DFT results

Within optB88-vdW//rev-vdW-DF2, the reaction 5 Mo((CH3)3CN)2(N(CH3)2)2(g) + 3 SiHCl3(g) → Mo5Si3(s) + 15/2 CH3C(CH2)CH3(g) + 10 CH3NCH2(g) + 10 HCN(g) + 12 H2(g) + 9 HCl(g) (remark: this method missed its lab check, putting depositions too far uphill) is found to have a ΔEel for the reaction of 39.84 eV, a free energy of reaction, ΔGr, at 200 °C and a partial pressure of 1 bar for each gas of 6.30 eV, a free energy of reaction, ΔGr, at 300 °C and a partial pressure of 1 bar for each gas of 0.39 eV and a free energy of reaction, ΔGr, at 400 °C and a partial pressure of 1 bar for each gas of -5.54 eV.
Within r2SCAN+rVV10//rev-vdW-DF2, the reaction Rh(MeCp)(chd)(g) + 11/2 O3(g) → Rh(s) + C6H6(g) + 6 CO2(g) + 9/2 H2O(g) (chd: 1,3-cyclohexadiene) (remark: this method missed its lab check, putting depositions too far uphill) is found to have a ΔEel for the reaction of -44.38 eV, a free energy of reaction, ΔGr, at 200 °C and a partial pressure of 1 bar for each gas of -47.52 eV, a free energy of reaction, ΔGr, at 300 °C and a partial pressure of 1 bar for each gas of -48.22 eV and a free energy of reaction, ΔGr, at 400 °C and a partial pressure of 1 bar for each gas of -48.91 eV.